Computed values

Q: What does DFT-r2SCAN give for Li_i in Sc2O3 (R-3c, rhombohedral)?
A: The lattice volume expansion due to a single lithium interstitial is 6.0 Å³ and the net cell magnetic moment change ΔM for one added Li atom is 0.00 μB.

Task: estimate the DFT-r2SCAN result for interstitial Li in Hg2SnSiP4 (I-4).
Answer: lattice volume expansion due to a single lithium interstitial 16.9 Å³ and net cell magnetic moment change ΔM for one added Li atom 0.00 μB